First-principles data

compound & symmetry & system & theory & remark & result \\
\hline
HfO2 & Pca21 & C on O's site, charge -1, spin 1/2, on the O site with 4 Hf at a mean 2.18 Å, about C1 symmetry, nucleus: Hf with 6 O at 2.04 to 2.28 Å and 1 C at 2.19 Å, 2.19 Å from the atom with the most spin & hybrid DFT (HSE06) & the electron may be partly the host's own & N↑ − N↓ in the atom's Voronoi cell 0.058 electrons; local s-channel spin population (PAW-sphere projection) 0.002 electrons; net p-electron spin within the atom's projector augmented-wave sphere 0.004 electrons; d-orbital spin population in the atom's PAW sphere 0.053 electrons \\
alpha-Al2O3 & R-3c & interstitial Cu & r²SCAN with HSE06 band edges & a lower state may be missing; less sure for a partly filled d or f shell; the host's gap may be too narrow & E(2+/+) - E_VBM 2.89 eV; E_CBM - E(2+/+) 5.22 eV \\